Computed values

Q: What does r2SCAN+rVV10 give for Pd6S (#163)?
A: The total magnetic moment per atom is 0.00 μB/atom.